Simulation summary

According to PW6B95-D3(BJ)//ωB97X-D3(BJ), the gas-phase abstraction Cu(P(CH3)3)(acac) + H → Cu(CH3C(O)CHC(CH2)O)(P(CH3)3) + H2 (acac: acetylacetonate) (remark: the same calculation in ωB97M-V missed its lab check on transition metals' reaction enthalpies) has a reaction enthalpy at 298 K of -42.7 kJ/mol.
According to HSE06 on r²SCAN geometries, an O atom (bonded to 1 In, 1 Ga and 1 Zn; 3.04 Å from the defect) at an O vacancy (charge 0; the missing O was bonded to 1 In, 1 Ga and 2 Zn; nearest metals In at 1.6 Å, Ga at 1.9 Å, Zn at 2.1 Å, Zn at 2.1 Å and Zn at 3.5 Å) in amorphous 1:3:6 indium-gallium-zinc oxide (remark: such values missed their lab check; a learned potential made the glass) has a quadrupole coupling C_Q of ¹⁷O of 4.15 MHz.
According to harmonic transition-state theory on RPBE//rev-vdW-DF2, the reaction Rh(hfac)(CO)2* → Rh(hfac)(CO)* + CO* on Rh(211) precovered with 1.1 hfac per nm² (1.78 nm² cell, hfac: hexafluoroacetylacetonate) (remark: may be too fast, as any rise to the separated fragments isn't counted) has a log10 of the reaction probability per collision from the gas (300 °C, if the layer doesn't block it) of -12.8.
At the r²SCAN level, vanadium mononitride (110) in Fm-3m (15.9 Å slab model cleaved across an interlayer gap of 1.45 Å, relaxed with (1×1) periodicity, each face ending in V and N, V atom 0.25 Å deeper than the atom nearest the vacuum) (remark: a lower magnetic state may have been missed; in r2SCAN the structure is unstable, or nearly so, even before it's strained; may depend on the slab's thickness; r2SCAN probably overstates the clean faces' magnetism) shows an outward displacement from the bulk site of -0.12 Å, a lateral displacement from the bulk site of 0.03 Å, a Bader charge of 1.48 e, a shortest V-N distance of 1.922 Å and an atomic magnetic moment of 1.03 μB.
At the r²SCAN+rVV10 level, Mg-doped antipolar orthorhombic Pbca Hf0.75Zr0.25O2 with 3.12% Mg on the cation sites and 1.56% charge-compensating O vacancies on the O sites (no applied stress, one SQS realization with cell contents Hf23Zr8MgO63) shows an effective coordination number of Mg of 5.9, a mean bond length of Mg of 2.126 Å, an effective coordination number of Hf of 6.8, a mean bond length of Hf of 2.129 Å, an effective coordination number of Zr of 6.7 and a mean bond length of Zr of 2.149 Å.
According to PBEsol on rescaled r²SCAN geometries, an isolated [010] nanowire with a diameter of 0.93 nm, made of Ru2Si in Pnma (21 atoms per unit cell, composition Ru14Si7) (remark: functionals differ widely on its moments) has a largest atomic magnetic moment of 0.46 μB, a lowest atomic magnetic moment (negative if opposed to the largest) of -0.20 μB and a net sum of the atomic magnetic moments (per 21-atom cell) of 0.57 μB.
According to PBEsol on HSE06 geometries, interstitial H (charge +1; 0.9 Å into the amorphous InGa3Zn2O8 from the interface; nearest its centre are H at 0.0 Å, O at 1.0 Å and O at 1.6 Å) in a stack of amorphous HfO2/amorphous InGa3Zn2O8 heterostructure (remark: atoms' shifts narrowly missed their lab check; one small model of the interface) has an initial-state O 1s binding-energy shift caused by the defect (one atom 1.0 Å from the defect's centre) of 0.75 eV, an initial-state O 1s binding-energy shift caused by the defect (one atom 1.6 Å from the defect's centre) of 0.34 eV, an initial-state In 3d binding-energy shift caused by the defect (one atom 2.3 Å from the defect's centre) of 0.42 eV, an initial-state O 1s binding-energy shift caused by the defect (one atom 2.4 Å from the defect's centre) of 0.14 eV, an initial-state Hf 4f binding-energy shift caused by the defect (one atom 2.6 Å from the defect's centre) of 0.12 eV and an initial-state O 1s binding-energy shift caused by the defect (one atom 2.6 Å from the defect's centre) of 0.08 eV.
According to harmonic transition-state theory on rev-vdW-DF2, the reaction Ru(EtCp)(dmpd)* → Ru(CH3C(CH2)CHC(CH2)CH2)(EtCp)* + H* on Ru(10-15) precovered with 11.8 H per nm² (1.69 nm² cell, dmpd: 2,4-dimethylpentadienyl) (remark: this method missed its lab check on clean surfaces' barriers; may be too fast, as any rise to the separated fragments isn't counted) has a log10 of the forward rate constant in s⁻¹ (200 °C) of 6.9, a log10 of the forward rate constant in s⁻¹ (300 °C) of 8.0, a log10 of the forward rate constant in s⁻¹ (400 °C) of 8.7 and a log10 of the reaction probability per collision from the gas (300 °C, if the layer doesn't block it) of 0.0.
According to HSE06, Ni adsorbed on free-standing single-layer 2H-WSe2 with 2% biaxial compressive strain has a most stable charge with Fermi level in mid gap of 0.00 e, a highest stable charge of 1 e and a lowest stable charge of 0.00 e.
At the HSE06 level, Be on C's site in 4H-SiC in P63mc (4H polytype, charge +3, spin 1/2, on the quasi-cubic site of C, about C1 symmetry, nucleus: Si with 3 C at 1.85 to 1.88 Å, with the most spin) (remark: the isotropic part lacks core polarization) shows a principal ²⁹Si hyperfine value (smallest in size) of -119 MHz, a principal ²⁹Si hyperfine value (middle in size) of -121 MHz and a principal ²⁹Si hyperfine value (largest in size) of -203 MHz.
At the harmonic transition-state theory on optB88-vdW//rev-vdW-DF2 level, the reaction Cu(Cp)* → Cu(cyclo[CCHCHCHCH])* + H* on Al/Cu-terminated θ-CuAl2(101) (remark: the same calculation in rev-vdW-DF2 missed its lab check on barriers) shows a log10 of the forward rate constant in s⁻¹ (200 °C) of -1.3, a log10 of the forward rate constant in s⁻¹ (300 °C) of 1.2, a log10 of the forward rate constant in s⁻¹ (400 °C) of 3.0 and a log10 of the backward rate constant in s⁻¹ (300 °C, per site at unit coverages) of 4.9.
At the r²SCAN+rVV10 level, C2H4 adsorbed on α-cristobalite SiO2(101) with 4.9 F per nm² (coverage 0.61 per nm², intact) shows a net Bader charge on the adsorbate of 0.02 e and a vacuum level shift on adsorption of -0.04 eV.
According to RPBE//rev-vdW-DF2, the SiH4* → SiH3* + H* elementary reaction on Si-terminated PtSi ((011) facet, axes b < a < c) with an F precoverage of 10.1 per nm² (in-plane cell area 1.58 nm²) (remark: the layer has a lower arrangement that the search missed; the surface itself rearranges; counts from the reactant's rearranged layer; the top may be too high, as its layer is in a higher form than the reactant's; may include a further rebuilding of the surface; the barrier may be too low, as DFT didn't follow the whole path; it binds differently on the clean surface) has an energy of the transition state less that on the clean surface, both relative to the gas of 1.00 eV.
At the r²SCAN on r²SCAN+rVV10 geometries level, an O atom (bonded to C, and to Ta of the surface; one of 4 alike) of intact adsorbed dicobalt hexacarbonyl tert-butylacetylene on TaN(100) (cubic, clean, distorted) (adsorption density 0.65 nm⁻²) (remark: the thin slab distorts; the surface is metastable, as it has a lower form; a lower magnetic state wasn't used; partly dissociated, with a bond stretched by over 18%) shows a Bader charge of O (ground state) of -1.22 e, a Bader charge of O (with the core hole, counting its charge) of -0.76 e, an adsorbate's gain of Bader electrons with the core hole (which overstates the charge transfer) of 0.73 and a range of the initial-state O 1s shifts over the like atoms (highest less lowest) of 0.06 eV.
At the r²SCAN+rVV10 level, a bilayer van der Waals heterostructure of MgCl2 on PtS2 with parallel AbC BcA stacking (stacking notation starts at the bottom, capitals mark anions, common in-plane lattice imposed on the layers) (remark: not checked against measurements) shows a valence band maximum relative to the vacuum above (at 0.25 of the way from Γ to K) of -6.533 eV, a share of the valence band maximum on layer 1 from the bottom of 98 %, a share of the valence band maximum on layer 2 from the bottom of 2 %, a conduction band minimum relative to the vacuum above (at 0.46 of the way from Γ to M) of -4.539 eV, a share of the conduction band minimum on layer 1 from the bottom of 99 % and a share of the conduction band minimum on layer 2 from the bottom of 1 %.
According to TASK, O_i in the interfacial region of SiO2 on Si(111) (d = 0.6 Å into Si from interface 1, 2-fold Si coordination for q = 0, 2-fold for q = -2) (remark: one site in one model; its rebonding leaves an atom further out short of a bond; its depth differs with its charge; the same calculation in HSE06 missed its lab check) has an effective correlation energy U (charge -1) of -2.63 eV.